Task: estimate the harmonic transition-state theory on r²SCAN+rVV10//rev-vdW-DF2 result for CH3CH2OH* → CH3CHOH* + H* on Mo(110) already carrying 1.8 × 10¹⁴ CH2CHCHCH2/cm² (periodic surface cell of 1.12 square nanometres) (remark: the same calculation in rev-vdW-DF2 missed its lab check on clean surfaces' barriers; any barrier to entering the layer is left out).
Answer: log10 of the reaction probability per collision from the gas (300 °C, if the layer doesn't block it) -0.9

Q: What does harmonic transition-state theory on optB88-vdW//rev-vdW-DF2 give for CH3OH* → CH2OH* + H* on EtCp-precovered Ru(0001) (1.9 EtCp/nm²) (periodic surface cell of 1.59 square nanometres) (remark: the same calculation in rev-vdW-DF2 missed its lab check on clean surfaces' barriers; any barrier to entering the layer is left out)?
A: The log10 of the reaction probability per collision from the gas (300 °C, if the layer doesn't block it) is -4.9.